Computed values

NbMn2Ga5 [I4/mmm] / r²SCAN / D(E_F) 0.41 per eV per atom
Y4GeAsTe2 [P2/m, #10] / r2SCAN+rVV10 / D(E_F) 0.26 per eV per atom
Cs2AcU3O12 [R-3m] / r²SCAN / D(E_F) 0.52 per eV per atom
HfTi5In4 [P4/mmm] / r²SCAN / D(E_F) 0.46 per eV per atom